Simulation summary

compound  case  theory  remark  reaction energy of the ligand's uptake [eV]
beta-ZrF₄ (1̄11)  reaction Zr* + F* + Zn(C2H5)2(g) → Zr(C2H5)* + ZnF(C2H5)(g) at a top Zr atom (originally bonded to 6 F), 1.80 nm² surface cell  ωB97M-V//r²SCAN+rVV10  not checked against measurements  1.09
β-Si₃N₄(0001) surface terminated with 6.0 F and 6.0 NH per nm²  reaction Si* + F* + SiH4(g) → SiH* + SiH3F(g) at a top Si atom (originally bonded to 3 N and 1 F), 1.50 nm² surface cell  ωB97M-V//r²SCAN+rVV10  not checked against measurements  0.39
β-ZrF4(100)  reaction Zr(hfac)* + F* + Hhfac(g) → Zr(hfac)2* + HF(g) at a top Zr atom (originally bonded to 6 F), 1.54 nm² cell  RPBE//r²SCAN+rVV10  not checked against measurements; crowded by its periodic images  1.53
AlN(0001), with three F for every four top Al atoms  reaction AlCl* + F* + SiCl4(g) → AlCl2* + SiFCl3(g) at a top Al atom (originally bonded to 3 N and 3 F), 1.33 nm² surface cell  rev-vdW-DF2//r²SCAN+rVV10  not checked against measurements; the polar slab has an unscreened field  -0.51
AlF₃ in amorphous form  reaction Al(acac)2* + F* + Sn(acac)2(g) → Al(acac)3* + SnF(acac)(g) at a top Al atom (originally bonded to 5 F), 1.39 nm² surface cell  ωB97M-V//r²SCAN+rVV10  not checked against measurements; a state may be metastable; crowded by its periodic images; one site of one small amorphous model  0.53
F-covered bixbyite In₂O₃(111) with 3.4 F atoms per nm²  reaction In* + F* + H(Me2amd)(g) → In(Me2amd)* + HF(g) (Me2amd = N,N'-dimethylacetamidinate) at a top In atom (originally bonded to 3 O and 3 F), 1.78 nm² surface cell  ωB97M-V//r²SCAN+rVV10  not checked against measurements; a state may be metastable  0.00
CuCl₂ (001)  reaction Cu(CH3)* + Cl* + CH4(g) → Cu(CH3)2* + HCl(g) at a top Cu atom (originally bonded to 4 Cl), 1.67 nm² surface cell  r²SCAN+rVV10  not checked against measurements; a lower magnetic state may exist; a state may be metastable; an electron also moves, which the equation doesn't show; its electronic state is in doubt  1.46
fluorinated α-Al₂O₃(0001), θ(F) = 15.3 nm⁻²  reaction Al* + F* + SiBr4(g) → AlBr* + SiFBr3(g) at a top Al atom (originally bonded to 3 O and 3 F), 1.37 nm² surface cell  rev-vdW-DF2//r²SCAN+rVV10  not checked against measurements  0.92
YF₃ (010)  reaction YCl2* + F* + SiCl4(g) → YCl3* + SiFCl3(g) at a top Y atom (originally bonded to 8 F), 1.66 nm² surface cell  RPBE//r²SCAN+rVV10  not checked against measurements  -0.09
surface-fluorinated β-Ga₂O₃(010), 11.6 F nm⁻²  reaction Ga* + F* + C2H6(g) → Ga(C2H5)* + HF(g) at a top Ga atom (originally bonded to 3 F and 2 O), 1.37 nm² surface cell  RPBE//r²SCAN+rVV10  not checked against measurements; the surface is metastable, as it has a lower form  0.69
LaF₃ (0001)  reaction La(acac)2* + F* + Sn(acac)2(g) → La(acac)3* + SnF(acac)(g) at a top La atom (originally bonded to 9 F), 1.33 nm² surface cell  ωB97M-V//r²SCAN+rVV10  not checked against measurements; a state may be metastable  0.14
bare monoclinic HfO2(-111)  reaction Hf* + Htfac(g) → Hf(tfac)* + H* (on O) (tfac = trifluoroacetylacetonate) at a top Hf atom (originally bonded to 6 O), 1.31 nm² cell  ωB97M-V//r²SCAN+rVV10  not checked against measurements  -3.19
ScF3(100) at its fivefold site  reaction Sc(OCH3)2* + F* + Si(CH3)3(OCH3)(g) → Sc(OCH3)3* + SiF(CH3)3(g) at a top Sc atom (originally bonded to 5 F), 1.62 nm² cell  RPBE//r²SCAN+rVV10  not checked against measurements; a state may be metastable  0.76
α-cristobalite SiO₂(101), θ(F) = 4.9 nm⁻²  reaction Si* + F* + Ga(NMe2)3(g) → Si(NMe2)* + GaF(NMe2)2(g) at a top Si atom (originally bonded to 3 O and 1 F), 1.63 nm² surface cell  r²SCAN+rVV10  not checked against measurements  -0.04
Ir(111) slab with an adatom  reaction IrCl2* + CO(g) → IrCl2(CO)* at the added Ir atom (originally bonded to 3 Ir), 1.59 nm² surface cell  rev-vdW-DF2//r²SCAN+rVV10  not checked against measurements; a state may be metastable  -2.17
bare m-ZrO₂(1̄11) surface  reaction Zr(OCH3)* + CH3OH(g) → Zr(OCH3)2* + H* (on O) at a top Zr atom (originally bonded to 6 O), 1.33 nm² surface cell  rev-vdW-DF2//r²SCAN+rVV10  not checked against measurements  -1.29